[transition-state theory on r2SCAN+rVV10] methylated a-SiO₂ representing SiOCH, with surface densities of 2.8 nm⁻² for Si-CH₃ and 1.4 nm⁻² for OH, reaction O-H* + Mo(cht)(CO)3 → O-Mo(CO)3(cht·H)* (Mo(cht)(CO)3 = tricarbonyl(cycloheptatriene)molybdenum), 1.45 nm² cell, gas at 10 Pa (remark: this method missed its lab check on sticking probabilities; a lower path may exist; a structure isn't fully relaxed; one patch of a glass that a learned potential made; the product can fall back, so it assumes a further step that takes 1 s; the slab may have a lower form): log10 of the net rate per site in s⁻¹, ignoring competing reactions (150 °C) = -8.5, log10 of the net rate per site in s⁻¹, ignoring competing reactions (250 °C) = -9.8, log10 of the net rate per site in s⁻¹, ignoring competing reactions (350 °C) = -10.6, log10 of the net rate per site in s⁻¹, ignoring competing reactions (450 °C) = -11.2